First-principles data

SrMgZnGa2 (I-4m2), +1.5% biaxial strain in the (110) plane, other dimensions held by r²SCAN+SOC => density of states within about 0.2 eV of the Fermi level 0.413 states/eV per atom, energy relative to the unstrained cell 3.639 meV/atom, mean in-plane stress, positive in tension 1.710 GPa
Ti$_4$PdAg$_3$ (P4/mmm) by PBEsol => lowest optical phonon at the zone centre (negative if imaginary) 58.30 cm⁻¹, resistivity from phonons at 300 K (in the basal plane) 26.57 μΩ cm, resistivity from phonons at 300 K (along c) 40.30 μΩ cm, electron-phonon coupling constant λ 0.658, electrons' mean free path at 300 K 2.671 nm
Ti$_2$TaMo$_3$ (Cmmm) by PBEsol => volume 16 Å³ per atom
Na$_3$CuAgAuC$_6$ (Cm) by B3LYP => volume 19 Å³ per atom